Q: What does r²SCAN give for asymmetric CSL boundary of fcc Cu with an S interstitial, Σ75, 52.2°, (3 -4 0)/(2 -11 10) (site no. 33 of 62 in order of increasing energy from a machine-learning potential, 1.04 solutes per nm²) (remark: the solute changed the boundary's structure)?
A: The shortest S-Cu distance is 2.37 Å, the Bader charge of the S solute is -0.76 e and the Voronoi volume of the S solute is 13.3 Å³.